Simulation summary

a-GaZnO (Ga:Zn = 2:1), O atom (neighbours Ga at 1.84 Å (which has 3 O), Zn at 1.86 Å (3 O), Zn at 1.93 Å (4 O); 2.34 Å from the defect) at an O vacancy (charge 0; the missing O was bonded to 2 Ga and 1 Zn; nearest metals Ga at 1.5 Å, Ga at 1.6 Å, Zn at 2.4 Å, Zn at 3.1 Å and Ga at 3.2 Å) by LAK on r2SCAN geometries (remark: such values missed their lab check; a learned potential made the glass) -> ¹⁷O C_Q 4.11 MHz, EFG asymmetry parameter η 0.53
amorphous In-Ga-Zn oxide (In:Ga:Zn = 1:1:2), O atom (bonded to 1 In and 2 Zn; 2.28 Å from the defect) at an O vacancy (charge +2; the missing O was bonded to 2 In and 2 Zn; nearest metals Zn at 2.3 Å, In at 2.3 Å, In at 2.4 Å, Zn at 2.9 Å and Zn at 3.2 Å) by HSE06 on r2SCAN geometries (remark: such values missed their lab check; a learned potential made the glass; includes a lasting rearrangement of the glass) -> ¹⁷O C_Q 3.43 MHz